{"formula": "Ti2Cu3", "sg": "I4/mmm", "case": "+1% biaxial strain in the (001) plane", "xc": "PBEsol", "total magnetic moment per atom [μB per atom]": 0.12}